Simulation summary

Crystal, Functional, Ideal work of separation [J/m^2], Minimum distance across the interface d_min [Å], Work function of PrMg minus that of Au [eV]
PrMg(100) (Pm-3m) on Au(100) (Fm-3m), r2SCAN+rVV10, 3.73, 2.69, -2.55